Computed values

a free-standing (111) film of 6 cation layers cut from polar orthorhombic (Pca21) ZrO2, polar axis c, with 1 × (OH⁻ added on the positive face and H⁺ added on the negative face), doped with 1 Al for Zr and 1 interstitial H per 46 Å² cell, dopants in the middle layers | r²SCAN+rVV10 (remark: not checked against measurements) | effective coordination number averaged over Al sites: 5.9 | average nearest-neighbor bond length of Al: 1.943 Å | average atoms-in-molecules (AIM) charge on aluminum: 2.52 e | minimum Al–H distance: 2.17 Å | mean bond-vector change far from the dopant atoms: 0.02 Å